Compound, Theory, log10 of the backward rate constant in site⁻¹ s⁻¹ at 300 °C and unit coverages
reaction IrO(EtCp)* → Ir(EtCp)* + O* on Ir(100), harmonic transition-state theory on RPBE//rev-vdW-DF2, -3.0